Calculated properties

* (331)-oriented Mg₅Pd₆Ag₄Si₁₆ surface in F-43m: DFT-r2SCAN surface energy 0.9 J/m²
* (110)-oriented LaNiSi₂ surface in Cmcm, NM calculation: DFT-r2SCAN surface energy 1.4 J/m²
* (011)-oriented Co₂GeAs surface in P2₁/c, NM calculation: DFT-r2SCAN surface energy 1.7 J/m²
* AgGaSnS4 in I-4, (100) surface: r2SCAN+rVV10 surface energy 0.7 J/m²
* (01-12)-oriented Ti₇Ni₆ surface in R-3m: DFT-r2SCAN surface energy 2.3 J/m²
* wurtsalt ZnZrN2 in P3m1, (10-11) surface: DFT-r2SCAN surface energy 1.4 J/m²
* (12-1)-oriented PSe₂ surface in P2₁: r2SCAN+rVV10 surface energy 0.2 J/m²
* Hf4AlP in P4/mcc, (112) surface: DFT-r2SCAN surface energy 2.0 J/m²
* (10-17)-oriented O3-NaScO₂ surface: DFT-r2SCAN surface energy 1.0 J/m²
* (11-2)-oriented lanthanum diselenide surface in P2₁/c: DFT-r2SCAN surface energy 0.6 J/m²
* (010)-oriented Ag₂ZnSiSe₄ surface in Pc: DFT-r2SCAN surface energy 0.2 J/m²
* MgZn4O5 in Cmc21, (530) surface: DFT-r2SCAN surface energy 1.2 J/m²
* (112)-oriented mercuric chromate surface in Cmcm, NM calculation: r2SCAN+rVV10 surface energy 0.4 J/m²
* (201)-oriented Zr₈N₅ surface in P-4m2: DFT-r2SCAN surface energy 2.0 J/m²
* (001)-oriented ordered CuAlTe₀.₅S₁.₅ surface in C2: DFT-r2SCAN surface energy 0.5 J/m²
* (01-18)-oriented TiV₂C₂ surface in R-3m: DFT-r2SCAN surface energy 2.5 J/m²
* (011)-oriented CaIrIn₄ surface in Pmma: DFT-r2SCAN surface energy 0.9 J/m²
* (110)-oriented In₂GeTe surface in I-42d: r2SCAN+rVV10 surface energy 0.6 J/m²
* (110)-oriented BeAl₂Te₄ surface in I-4: DFT-r2SCAN (remark: may be polar) surface energy 0.5 J/m²
* (310)-oriented VFe₃Si₂ surface in C2/m: DFT-r2SCAN surface energy 2.2 J/m²
* (101)-oriented Ti₄ON surface in Fdd2: DFT-r2SCAN surface energy 2.3 J/m²
* AgGe3Te4 in Pm, (10-2) surface: DFT-r2SCAN surface energy 0.2 J/m²
* (210)-oriented ordered In₀.₂₅Ga₀.₇₅N surface in Pmn2₁: DFT-r2SCAN surface energy 1.7 J/m²
* Y5Ge6 in Cmmm, (010) surface: DFT-r2SCAN surface energy 0.8 J/m²
* (321)-oriented tetrasulfur tetranitride surface in I-42m: DFT-r2SCAN surface energy 0.0 J/m²
* (021)-oriented BiReO₄ surface in Cmcm: DFT-r2SCAN surface energy 1.0 J/m²
* (41-50)-oriented Ti₄Rh₃ surface in R-3: DFT-r2SCAN surface energy 2.0 J/m²
* (310)-oriented TaMo₂Be₂ surface in P4/mbm: DFT-r2SCAN surface energy 3.3 J/m²
* Ho3N2Se in P63/mmc, (10-10) surface: DFT-r2SCAN surface energy 1.2 J/m²
* Zr3O in R-3c, (10-10) surface: DFT-PBEsol surface energy 2.0 J/m²
* Ni4Sn in Imma, (001) surface: DFT-r2SCAN surface energy 1.6 J/m²
* (0001)-oriented RuIr₂ surface in P-3m1: DFT-r2SCAN surface energy 2.2 J/m²